Relaxed structures from a DFT study of these cases:
- MoCl5 adsorbed on a full inhibitor layer of 1-octanethiol (bound by OctSH → C8H17S* + ½ H2; 5.6 per nm²) on bare TiN(100)
- the reaction MoCl5 → MoCl4* + Cl* at a full inhibitor layer of 1-octanethiol (bound by OctSH → C8H17S* + ½ H2; 5.6 per nm²) on bare TiN(100)
- the reaction [C8H17S]* + MoCl5 → Cl* + [C8H17S]MoCl4 at a full inhibitor layer of 1-octanethiol (bound by OctSH → C8H17S* + ½ H2; 5.6 per nm²) on bare TiN(100)
- MoCl5 adsorbed on a full inhibitor layer of 1-octanethiol (bound by OctSH → C8H17S* + ½ H2; 5.6 per nm²), less one molecule per cell, on bare TiN(100)
- the reaction [C8H17S]* + MoCl5 → Cl* + [C8H17S]MoCl4 at a full inhibitor layer of 1-octanethiol (bound by OctSH → C8H17S* + ½ H2; 5.6 per nm²), less one molecule per cell, on bare TiN(100)
- the reaction MoCl5 → MoCl4* + Cl* at a full inhibitor layer of 1-octanethiol (bound by OctSH → C8H17S* + ½ H2; 5.6 per nm²), less one molecule per cell, on bare TiN(100)

They can include metastable forms and reference structures, such as a clean host or a free molecule. Learned potentials proposed many of the starting structures, and made any amorphous part.

A slab (C80Cl5H170MoN80S10Ti80, net moment 1.4 μB), relaxed in r2SCAN+rVV10 with the first 80 atoms held:
426
Lattice="13.3585 0 0 0 13.3585 0 0 0 37.5" pbc="T T F"
N 0 0 6
N 6.679 0 6
Ti 4.676 0.668 6
Ti 11.355 0.668 6
N 2.672 1.336 6
N 9.351 1.336 6
Ti 0.668 2.004 6
Ti 7.347 2.004 6
N 5.343 2.672 6
N 12.023 2.672 6
Ti 3.34 3.34 6
Ti 10.019 3.34 6
N 1.336 4.008 6
N 8.015 4.008 6
Ti 6.011 4.676 6
Ti 12.691 4.676 6
N 4.008 5.343 6
N 10.687 5.343 6
Ti 2.004 6.011 6
Ti 8.683 6.011 6
N 0 6.679 6
N 6.679 6.679 6
Ti 4.676 7.347 6
Ti 11.355 7.347 6
N 2.672 8.015 6
N 9.351 8.015 6
Ti 0.668 8.683 6
Ti 7.347 8.683 6
N 5.343 9.351 6
N 12.023 9.351 6
Ti 3.34 10.019 6
Ti 10.019 10.019 6
N 1.336 10.687 6
N 8.015 10.687 6
Ti 6.011 11.355 6
Ti 12.691 11.355 6
N 4.008 12.023 6
N 10.687 12.023 6
Ti 2.004 12.691 6
Ti 8.683 12.691 6
Ti 0 0 8.112
Ti 6.679 0 8.112
N 4.676 0.668 8.112
N 11.355 0.668 8.112
Ti 2.672 1.336 8.112
Ti 9.351 1.336 8.112
N 0.668 2.004 8.112
N 7.347 2.004 8.112
Ti 5.343 2.672 8.112
Ti 12.023 2.672 8.112
N 3.34 3.34 8.112
N 10.019 3.34 8.112
Ti 1.336 4.008 8.112
Ti 8.015 4.008 8.112
N 6.011 4.676 8.112
N 12.691 4.676 8.112
Ti 4.008 5.343 8.112
Ti 10.687 5.343 8.112
N 2.004 6.011 8.112
N 8.683 6.011 8.112
Ti 0 6.679 8.112
Ti 6.679 6.679 8.112
N 4.676 7.347 8.112
N 11.355 7.347 8.112
Ti 2.672 8.015 8.112
Ti 9.351 8.015 8.112
N 0.668 8.683 8.112
N 7.347 8.683 8.112
Ti 5.343 9.351 8.112
Ti 12.023 9.351 8.112
N 3.34 10.019 8.112
N 10.019 10.019 8.112
Ti 1.336 10.687 8.112
Ti 8.015 10.687 8.112
N 6.011 11.355 8.112
N 12.691 11.355 8.112
Ti 4.008 12.023 8.112
Ti 10.687 12.023 8.112
N 2.004 12.691 8.112
N 8.683 12.691 8.112
Ti 4.66 0.661 10.237
Ti 11.368 0.674 10.225
Ti 0.653 1.998 10.237
Ti 7.359 2.009 10.223
Ti 3.351 3.346 10.222
Ti 10.005 3.332 10.237
Ti 5.997 4.668 10.237
Ti 12.703 4.682 10.225
Ti 1.989 6.005 10.237
Ti 8.696 6.017 10.224
Ti 11.341 7.34 10.237
Ti 4.687 7.353 10.222
Ti 0.679 8.69 10.224
Ti 7.333 8.675 10.236
Ti 3.324 10.013 10.237
Ti 10.032 10.025 10.224
Ti 12.677 11.349 10.237
Ti 6.023 11.36 10.222
Ti 2.015 12.698 10.223
Ti 8.669 12.683 10.236
N 6.672 0.009 10.268
N 2.665 1.346 10.27
N 9.355 1.325 10.267
N 5.347 2.661 10.266
N 12.016 2.681 10.27
N 1.339 3.999 10.267
N 8.008 4.016 10.268
N 10.691 5.333 10.267
N 4 5.353 10.269
N 6.683 6.668 10.266
N 13.352 6.689 10.271
N 2.675 8.006 10.266
N 9.345 8.024 10.269
N 12.027 9.342 10.267
N 5.336 9.36 10.269
N 1.329 10.697 10.271
N 8.019 10.676 10.266
N 4.011 12.013 10.266
N 10.681 12.032 10.269
N 0.003 13.35 10.267
N 4.737 7.377 12.249
N 6.073 11.384 12.25
N 4.605 0.631 12.291
N 11.416 0.699 12.257
N 0.6 1.97 12.295
N 7.408 2.032 12.253
N 9.948 3.302 12.29
N 3.401 3.369 12.25
N 5.941 4.638 12.29
N 12.751 4.707 12.258
N 1.935 5.977 12.294
N 8.744 6.04 12.254
N 11.286 7.311 12.294
N 7.276 8.645 12.289
N 0.729 8.715 12.254
N 3.27 9.984 12.293
N 10.081 10.049 12.254
N 12.624 11.32 12.296
N 2.065 12.721 12.251
N 8.612 12.652 12.288
Ti 6.67 0.022 12.373
Ti 9.364 1.314 12.375
Ti 2.662 1.362 12.374
Ti 5.357 2.652 12.375
Ti 12.015 2.696 12.376
Ti 1.348 3.992 12.379
Ti 8.007 4.029 12.374
Ti 10.7 5.323 12.378
Ti 3.998 5.368 12.373
Ti 6.693 6.659 12.375
Ti 13.35 6.706 12.377
Ti 2.685 7.999 12.377
Ti 9.344 8.036 12.374
Ti 12.036 9.333 12.379
Ti 5.335 9.375 12.373
Ti 1.326 10.715 12.375
Ti 8.029 10.666 12.374
Ti 4.021 12.004 12.375
Ti 10.68 12.045 12.375
Ti 0.013 13.343 12.38
S 10.225 0.126 14.5
S 6.229 1.479 14.498
S 2.231 2.857 14.505
S 11.56 4.143 14.506
S 7.564 5.476 14.498
S 3.571 6.853 14.498
S 12.908 8.177 14.508
S 8.899 9.477 14.495
S 4.903 10.844 14.497
S 0.894 12.211 14.509
H 9.604 2.866 15.129
H 5.604 4.214 15.143
H 6.945 8.202 15.129
H 8.271 12.203 15.122
H 4.266 0.229 15.154
H 0.281 1.62 15.218
H 1.62 5.611 15.202
H 10.952 6.916 15.156
H 2.95 9.592 15.181
H 12.294 10.978 15.198
C 4.961 0.902 15.668
C 0.976 2.312 15.706
C 10.291 3.534 15.661
C 6.296 4.886 15.663
C 2.316 6.299 15.695
C 11.647 7.583 15.679
C 7.633 8.875 15.654
C 3.647 10.273 15.684
C 12.994 11.656 15.7
C 8.956 12.874 15.653
H 8.376 0.385 15.969
H 4.393 1.785 15.972
H 0.407 3.201 15.989
H 9.715 4.405 15.981
H 5.726 5.764 15.972
H 1.748 7.186 15.984
H 11.077 8.459 15.998
H 7.057 9.748 15.969
H 3.079 11.156 15.986
H 12.43 12.543 15.999
H 11.467 1.944 16.5
H 7.447 3.29 16.523
H 12.827 5.996 16.515
H 8.8 7.284 16.502
H 10.125 11.284 16.5
H 6.101 12.664 16.541
H 2.132 0.748 16.617
H 3.47 4.726 16.591
H 4.807 8.69 16.554
H 0.809 10.084 16.569
C 10.932 2.833 16.85
C 8.279 8.184 16.845
C 9.596 12.178 16.845
C 5.601 0.223 16.869
C 1.632 1.674 16.921
C 6.939 4.2 16.859
C 2.974 5.652 16.903
C 12.293 6.886 16.865
C 4.307 9.607 16.881
C 0.283 10.986 16.901
H 6.38 0.88 17.274
H 2.414 2.347 17.296
H 11.681 3.5 17.291
H 7.712 4.859 17.272
H 3.759 6.319 17.28
H 13.044 7.554 17.304
H 9.041 8.848 17.269
H 5.088 10.271 17.27
H 1.042 11.659 17.319
H 10.351 12.844 17.279
H 9.171 1.763 17.502
H 10.531 5.823 17.518
H 6.522 7.135 17.54
H 7.836 11.119 17.511
H 5.169 3.185 17.571
H 2.551 8.605 17.64
H 11.874 9.953 17.582
H 3.824 12.59 17.594
H 13.233 0.691 17.699
H 1.216 4.67 17.678
C 9.922 2.444 17.925
C 11.286 6.498 17.942
C 7.279 7.824 17.938
C 8.586 11.806 17.924
C 0.645 1.391 18.048
C 5.939 3.866 17.959
C 1.99 5.364 18.03
C 3.324 9.295 18.004
C 12.64 10.626 17.992
C 4.6 13.267 17.975
H 9.373 3.338 18.242
H 6.735 8.726 18.239
H 8.036 12.704 18.226
H 4.081 0.83 18.262
H 0.118 2.317 18.308
H 5.411 4.779 18.255
H 1.467 6.29 18.298
H 10.743 7.393 18.267
H 2.797 10.214 18.287
H 12.109 11.529 18.316
H 11.115 0.897 18.84
H 12.461 4.93 18.841
H 7.105 2.318 18.904
H 8.476 6.294 18.872
H 0.487 9.072 18.859
H 9.771 10.27 18.871
H 5.753 11.719 18.932
H 3.161 3.849 19.014
H 4.494 7.763 18.965
H 1.811 13.242 19.049
C 10.573 1.801 19.143
C 6.597 3.248 19.186
C 11.938 5.842 19.153
C 7.943 7.207 19.162
C 4.001 8.705 19.234
C 13.307 9.969 19.191
C 9.231 11.182 19.156
C 5.254 12.657 19.207
C 1.319 0.832 19.294
C 2.664 4.792 19.27
H 11.333 2.485 19.541
H 7.386 3.923 19.544
H 12.714 6.511 19.544
H 8.713 7.897 19.533
H 9.992 11.869 19.548
H 2.122 1.517 19.601
H 3.462 5.476 19.591
H 4.803 9.382 19.559
H 0.717 10.646 19.589
H 6.051 13.328 19.556
H 8.817 0.778 19.867
H 10.169 4.852 19.878
H 6.198 6.204 19.933
H 11.547 8.958 19.925
H 7.475 10.162 19.876
H 4.831 2.301 19.978
H 3.479 11.737 20.008
H 0.906 3.882 20.112
H 2.237 7.802 20.071
H 12.926 13.295 20.171
C 9.588 1.46 20.253
C 5.626 2.974 20.327
C 10.958 5.51 20.27
C 6.973 6.896 20.293
C 12.355 9.59 20.318
C 8.232 10.861 20.259
C 1.707 4.562 20.431
C 3.047 8.468 20.396
C 4.283 12.403 20.351
C 0.37 0.626 20.466
H 9.058 2.373 20.549
H 7.687 11.775 20.522
H 5.126 3.909 20.605
H 10.45 6.429 20.586
H 6.445 7.814 20.574
H 3.795 13.346 20.624
H 13.237 1.577 20.704
H 1.213 5.508 20.687
H 2.566 9.417 20.66
H 11.873 10.495 20.706
H 0.116 7.911 21.035
H 12.121 3.937 21.17
H 10.724 13.256 21.216
H 6.77 1.425 21.29
H 8.144 5.366 21.256
H 9.43 9.376 21.27
H 5.405 10.843 21.32
H 2.857 3.039 21.42
H 4.179 6.92 21.366
C 13.075 8.849 21.438
C 10.239 0.845 21.485
C 11.603 4.853 21.482
C 7.644 6.304 21.525
C 8.863 10.283 21.518
H 1.507 12.473 21.488
C 6.289 2.373 21.559
C 3.718 7.88 21.629
C 4.94 11.8 21.585
C 1.06 0.09 21.714
C 2.38 3.994 21.673
H 0.59 9.436 21.745
H 11.045 1.503 21.831
H 7.098 3.036 21.892
H 12.38 5.513 21.886
H 8.44 6.981 21.863
H 4.546 8.534 21.934
H 9.595 11 21.907
H 5.761 12.453 21.91
H 1.896 0.752 21.976
H 3.192 4.664 21.985
H 9.808 3.893 22.167
H 7.086 9.287 22.188
H 5.867 5.403 22.325
H 8.45 13.315 22.277
H 4.499 1.504 22.365
H 11.297 8.07 22.392
H 3.139 10.967 22.403
H 0.599 3.139 22.504
H 1.94 7.043 22.509
C 9.26 0.611 22.627
C 10.607 4.519 22.585
C 7.842 9.967 22.603
H 12.652 12.659 22.642
C 5.321 2.143 22.712
C 6.678 6.056 22.675
C 12.237 8.562 22.677
C 3.974 11.593 22.743
C 1.42 3.785 22.836
C 2.783 7.674 22.816
H 8.785 1.564 22.884
H 10.124 5.444 22.917
H 6.2 7.002 22.949
H 11.39 10.548 22.894
H 7.307 10.885 22.863
C 0.132 13.31 22.913
H 4.861 3.097 22.989
H 3.533 12.557 23.017
H 13.051 0.93 23.141
H 0.961 4.742 23.108
H 2.346 8.636 23.11
H 12.773 7.842 23.306
H 11.698 2.875 23.49
C 11.954 9.822 23.48
H 9.029 8.465 23.631
H 6.414 0.547 23.702
H 7.796 4.483 23.674
H 5.042 9.984 23.738
H 10.354 12.403 23.668
H 2.544 2.217 23.832
C 11.233 3.821 23.782
H 3.911 6.078 23.758
H 12.889 10.294 23.786
C 9.896 0.015 23.875
C 5.967 1.516 23.939
C 7.33 5.444 23.906
C 8.441 9.358 23.861
C 3.475 7.047 24.018
C 4.61 10.96 23.973
H 1.27 11.786 23.959
C 2.076 3.177 24.067
H 12.004 4.442 24.244
C 0.82 12.763 24.155
H 10.678 0.669 24.267
H 6.76 2.155 24.337
H 8.109 6.098 24.306
H 4.286 7.684 24.382
H 11.381 9.615 24.383
H 9.104 10.061 24.367
H 5.412 11.587 24.371
H 1.617 0.072 24.491
H 10.487 3.602 24.549
H 2.851 3.837 24.467
H 7.664 9.068 24.572
H 5.236 1.361 24.735
H 6.598 5.279 24.7
H 9.157 13.228 24.665
H 2.776 6.89 24.839
H 3.876 10.816 24.768
H 1.347 3.013 24.862
H 0.117 12.641 24.981
Cl 10.839 6.944 25.576
Cl 0.443 5.766 25.985
Cl 0.914 8.944 25.978
Mo 12.621 7.632 26.792
Cl 11.43 9.548 27.37
Cl 12.772 6.938 28.896

A slab (C80Cl5H170MoN80S10Ti80, net moment 1.4 μB), relaxed in r2SCAN+rVV10 with the first 80 atoms held:
426
Lattice="13.3585 0 0 0 13.3585 0 0 0 37.5" pbc="T T F"
N 0 0 6
N 6.679 0 6
Ti 4.676 0.668 6
Ti 11.355 0.668 6
N 2.672 1.336 6
N 9.351 1.336 6
Ti 0.668 2.004 6
Ti 7.347 2.004 6
N 5.343 2.672 6
N 12.023 2.672 6
Ti 3.34 3.34 6
Ti 10.019 3.34 6
N 1.336 4.008 6
N 8.015 4.008 6
Ti 6.011 4.676 6
Ti 12.691 4.676 6
N 4.008 5.343 6
N 10.687 5.343 6
Ti 2.004 6.011 6
Ti 8.683 6.011 6
N 0 6.679 6
N 6.679 6.679 6
Ti 4.676 7.347 6
Ti 11.355 7.347 6
N 2.672 8.015 6
N 9.351 8.015 6
Ti 0.668 8.683 6
Ti 7.347 8.683 6
N 5.343 9.351 6
N 12.023 9.351 6
Ti 3.34 10.019 6
Ti 10.019 10.019 6
N 1.336 10.687 6
N 8.015 10.687 6
Ti 6.011 11.355 6
Ti 12.691 11.355 6
N 4.008 12.023 6
N 10.687 12.023 6
Ti 2.004 12.691 6
Ti 8.683 12.691 6
Ti 0 0 8.112
Ti 6.679 0 8.112
N 4.676 0.668 8.112
N 11.355 0.668 8.112
Ti 2.672 1.336 8.112
Ti 9.351 1.336 8.112
N 0.668 2.004 8.112
N 7.347 2.004 8.112
Ti 5.343 2.672 8.112
Ti 12.023 2.672 8.112
N 3.34 3.34 8.112
N 10.019 3.34 8.112
Ti 1.336 4.008 8.112
Ti 8.015 4.008 8.112
N 6.011 4.676 8.112
N 12.691 4.676 8.112
Ti 4.008 5.343 8.112
Ti 10.687 5.343 8.112
N 2.004 6.011 8.112
N 8.683 6.011 8.112
Ti 0 6.679 8.112
Ti 6.679 6.679 8.112
N 4.676 7.347 8.112
N 11.355 7.347 8.112
Ti 2.672 8.015 8.112
Ti 9.351 8.015 8.112
N 0.668 8.683 8.112
N 7.347 8.683 8.112
Ti 5.343 9.351 8.112
Ti 12.023 9.351 8.112
N 3.34 10.019 8.112
N 10.019 10.019 8.112
Ti 1.336 10.687 8.112
Ti 8.015 10.687 8.112
N 6.011 11.355 8.112
N 12.691 11.355 8.112
Ti 4.008 12.023 8.112
Ti 10.687 12.023 8.112
N 2.004 12.691 8.112
N 8.683 12.691 8.112
Ti 4.661 0.662 10.235
Ti 11.366 0.674 10.224
Ti 0.654 1.998 10.236
Ti 7.359 2.009 10.223
Ti 3.35 3.346 10.222
Ti 10.006 3.333 10.236
Ti 5.997 4.669 10.235
Ti 12.701 4.682 10.224
Ti 1.989 6.006 10.236
Ti 8.695 6.016 10.223
Ti 11.342 7.341 10.236
Ti 4.686 7.353 10.222
Ti 0.678 8.689 10.223
Ti 7.334 8.676 10.235
Ti 3.325 10.013 10.236
Ti 10.031 10.024 10.223
Ti 12.677 11.349 10.236
Ti 6.023 11.36 10.222
Ti 2.014 12.697 10.222
Ti 8.67 12.684 10.235
N 6.672 0.008 10.268
N 2.665 1.345 10.27
N 9.355 1.326 10.267
N 5.347 2.662 10.266
N 12.016 2.681 10.27
N 1.339 3.999 10.267
N 8.009 4.016 10.269
N 10.69 5.334 10.267
N 4.001 5.352 10.269
N 6.683 6.669 10.266
N 13.352 6.689 10.27
N 2.675 8.006 10.266
N 9.345 8.024 10.269
N 12.026 9.342 10.267
N 5.337 9.36 10.268
N 1.329 10.696 10.27
N 8.019 10.676 10.266
N 4.011 12.013 10.266
N 10.68 12.032 10.269
N 0.003 13.35 10.267
N 4.605 0.631 12.29
N 11.415 0.698 12.257
N 0.6 1.969 12.294
N 7.408 2.032 12.254
N 9.949 3.303 12.291
N 3.4 3.369 12.252
N 5.941 4.638 12.289
N 12.751 4.706 12.257
N 1.935 5.977 12.293
N 8.744 6.041 12.255
N 11.287 7.312 12.294
N 4.737 7.376 12.251
N 7.277 8.645 12.289
N 0.729 8.714 12.254
N 3.27 9.983 12.292
N 10.08 10.049 12.255
N 12.623 11.32 12.295
N 6.072 11.383 12.252
N 2.065 12.72 12.252
N 8.613 12.653 12.289
Ti 6.669 0.022 12.375
Ti 9.363 1.314 12.379
Ti 2.661 1.362 12.376
Ti 5.356 2.65 12.377
Ti 12.013 2.697 12.378
Ti 1.348 3.99 12.38
Ti 8.005 4.029 12.376
Ti 10.699 5.323 12.381
Ti 3.997 5.368 12.375
Ti 6.692 6.657 12.377
Ti 13.348 6.706 12.378
Ti 2.684 7.997 12.378
Ti 9.342 8.037 12.376
Ti 12.035 9.332 12.381
Ti 5.333 9.374 12.375
Ti 1.325 10.714 12.377
Ti 8.028 10.665 12.377
Ti 4.02 12.002 12.377
Ti 10.678 12.046 12.377
Ti 0.012 13.341 12.381
S 10.227 0.133 14.504
S 6.227 1.476 14.5
S 2.228 2.847 14.504
S 11.564 4.153 14.508
S 7.562 5.476 14.499
S 3.567 6.843 14.499
S 12.912 8.182 14.509
S 8.899 9.481 14.498
S 4.9 10.837 14.499
S 0.893 12.204 14.508
H 4.265 0.22 15.147
H 9.609 2.881 15.143
H 5.604 4.209 15.139
H 6.948 8.203 15.132
H 8.276 12.209 15.132
H 0.276 1.604 15.2
H 1.615 5.594 15.186
H 10.96 6.922 15.172
H 2.947 9.58 15.171
H 12.296 10.965 15.198
C 4.957 0.894 15.666
C 0.969 2.293 15.696
C 10.296 3.553 15.67
C 6.293 4.882 15.662
C 2.309 6.279 15.687
C 11.653 7.598 15.687
C 7.633 8.877 15.658
C 3.641 10.259 15.679
C 12.992 11.649 15.699
C 8.959 12.884 15.661
H 8.377 0.396 15.973
H 4.386 1.774 15.969
H 0.398 3.179 15.982
H 9.72 4.426 15.983
H 5.719 5.758 15.97
H 1.738 7.164 15.98
H 11.082 8.476 15.997
H 7.054 9.749 15.971
H 3.071 11.139 15.985
H 12.424 12.535 15.991
H 11.481 1.975 16.518
H 7.453 3.292 16.521
H 12.84 6.024 16.539
H 8.813 7.296 16.506
H 4.806 8.675 16.543
H 10.14 11.305 16.513
H 6.103 12.659 16.538
H 2.127 0.727 16.599
H 3.469 4.706 16.575
H 0.806 10.083 16.582
C 8.28 8.188 16.849
C 5.595 0.213 16.867
C 1.62 1.647 16.908
C 10.937 2.861 16.863
C 6.935 4.196 16.858
C 2.963 5.624 16.892
C 12.302 6.914 16.881
C 4.298 9.587 16.875
C 0.281 10.989 16.905
C 9.601 12.195 16.855
H 6.366 0.874 17.281
H 2.396 2.32 17.295
H 11.679 3.535 17.307
H 7.699 4.86 17.279
H 3.74 6.293 17.282
H 13.05 7.59 17.314
H 9.033 8.859 17.28
H 5.072 10.253 17.275
H 1.041 11.665 17.317
H 10.347 12.867 17.294
H 9.184 1.776 17.507
H 10.55 5.843 17.541
H 6.532 7.117 17.528
H 7.848 11.117 17.509
H 5.171 3.161 17.554
H 1.21 4.615 17.645
H 2.544 8.567 17.614
H 11.879 9.955 17.603
H 3.82 12.563 17.573
H 13.225 0.643 17.668
C 9.925 2.466 17.933
C 7.278 7.813 17.934
C 8.588 11.811 17.928
C 0.628 1.348 18.026
C 5.931 3.848 17.951
C 1.973 5.316 18.009
C 11.296 6.531 17.96
C 3.31 9.259 17.988
C 12.64 10.639 18.002
C 4.588 13.244 17.963
H 9.364 3.355 18.244
H 5.392 4.754 18.247
H 6.721 8.707 18.236
H 8.025 12.703 18.227
H 4.06 0.801 18.252
H 0.09 2.267 18.288
H 1.436 6.232 18.28
H 10.742 7.423 18.272
H 2.776 10.172 18.278
H 12.103 11.544 18.311
H 11.136 0.939 18.857
H 7.108 2.309 18.895
H 12.501 4.996 18.874
H 8.49 6.295 18.868
H 4.494 7.732 18.941
H 0.504 9.113 18.892
H 9.787 10.291 18.88
H 5.747 11.7 18.92
H 3.16 3.81 18.99
H 1.805 13.207 19.027
C 10.574 1.832 19.157
C 6.588 3.231 19.179
C 11.951 5.894 19.179
C 7.941 7.198 19.16
C 3.983 8.662 19.217
C 13.311 10.007 19.212
C 9.229 11.191 19.163
C 5.237 12.631 19.197
C 1.299 0.789 19.274
C 2.645 4.743 19.25
H 7.367 3.913 19.545
H 8.697 7.896 19.542
H 2.09 1.482 19.592
H 11.317 2.529 19.564
H 3.429 5.436 19.584
H 12.705 6.584 19.579
H 4.772 9.347 19.559
H 0.712 10.699 19.602
H 9.973 11.889 19.568
H 6.024 13.307 19.557
H 8.832 0.771 19.859
H 10.2 4.858 19.879
H 6.207 6.161 19.91
H 7.485 10.134 19.857
H 4.829 2.258 19.954
H 2.235 7.71 20.031
H 11.57 8.973 19.955
H 3.465 11.688 19.978
H 0.903 3.787 20.073
H 12.918 13.214 20.136
C 9.584 1.469 20.255
C 5.613 2.94 20.311
C 10.966 5.536 20.283
C 6.966 6.865 20.28
C 12.364 9.627 20.342
C 8.222 10.848 20.252
C 4.259 12.361 20.331
C 0.344 0.563 20.437
C 1.683 4.487 20.402
C 3.023 8.396 20.368
H 9.031 2.37 20.545
H 7.655 11.749 20.511
H 5.099 3.867 20.59
H 10.43 6.44 20.595
H 6.42 7.772 20.56
H 2.514 9.33 20.63
H 3.759 13.297 20.605
H 13.187 1.503 20.669
H 1.162 5.418 20.654
H 11.862 10.528 20.715
H 0.182 7.997 21.075
H 12.165 3.994 21.191
H 8.154 5.351 21.248
H 10.746 13.29 21.226
H 6.772 1.402 21.276
H 4.183 6.872 21.345
H 9.444 9.39 21.276
H 5.392 10.81 21.301
H 2.866 2.994 21.398
C 10.235 0.866 21.492
C 6.275 2.342 21.545
C 11.612 4.889 21.501
C 7.636 6.279 21.515
C 13.094 8.915 21.474
C 8.847 10.279 21.518
H 1.502 12.435 21.474
C 2.359 3.933 21.648
C 3.697 7.821 21.605
C 4.912 11.759 21.568
C 1.033 0.044 21.692
H 11.02 1.543 21.848
H 0.577 9.54 21.798
H 7.073 3.016 21.887
H 12.359 5.572 21.924
H 8.418 6.968 21.863
H 4.508 8.494 21.916
H 9.552 11.015 21.924
H 5.721 12.421 21.905
H 1.854 0.724 21.959
H 3.149 4.626 21.969
H 9.835 3.868 22.144
H 7.09 9.227 22.155
H 4.495 1.442 22.338
H 5.869 5.344 22.299
H 8.461 13.29 22.266
H 11.331 8.06 22.387
H 3.118 10.893 22.366
H 0.603 3.016 22.465
H 1.937 6.938 22.478
C 9.25 0.607 22.624
C 10.608 4.513 22.584
C 7.817 9.929 22.584
H 12.637 12.577 22.608
C 5.304 2.094 22.692
C 6.664 6.011 22.656
C 12.246 8.585 22.696
C 3.938 11.532 22.716
C 1.396 3.694 22.803
C 2.761 7.594 22.787
H 7.249 10.829 22.836
H 8.748 1.547 22.875
H 10.092 5.418 22.918
H 6.167 6.948 22.926
H 11.327 10.536 22.912
C 0.098 13.25 22.883
H 4.826 3.04 22.966
H 3.478 12.488 22.987
H 12.991 0.86 23.101
H 0.898 4.634 23.064
H 2.295 8.545 23.073
H 12.798 7.879 23.327
H 11.739 2.894 23.488
C 11.9 9.824 23.506
H 9.034 8.466 23.634
H 6.416 0.517 23.69
H 7.802 4.459 23.666
H 3.921 6.031 23.747
H 5.024 9.94 23.719
H 10.38 12.431 23.676
H 2.562 2.172 23.822
C 11.235 3.819 23.783
H 12.81 10.323 23.842
C 9.89 0.028 23.878
C 5.951 1.479 23.924
C 7.316 5.411 23.894
C 8.41 9.337 23.853
C 2.061 3.119 24.044
C 3.463 6.993 23.996
C 4.573 10.908 23.951
H 1.252 11.754 23.955
C 0.787 12.726 24.136
H 10.647 0.705 24.28
H 6.73 2.131 24.326
H 11.975 4.459 24.267
H 8.079 6.08 24.3
H 2.81 3.807 24.443
H 4.259 7.651 24.355
H 11.31 9.586 24.39
H 9.037 10.063 24.374
H 5.36 11.549 24.357
H 1.571 0.052 24.469
H 10.482 3.564 24.532
H 7.629 9.019 24.547
H 5.218 1.312 24.715
H 6.58 5.232 24.68
H 3.834 10.749 24.739
H 9.147 13.218 24.66
H 1.331 2.939 24.835
H 2.766 6.83 24.817
H 0.08 12.604 24.958
Cl 10.842 6.937 25.584
Cl 0.449 5.741 25.933
Cl 0.919 8.922 25.94
Mo 12.645 7.603 26.779
Cl 11.472 9.51 27.414
Cl 12.834 6.876 28.871
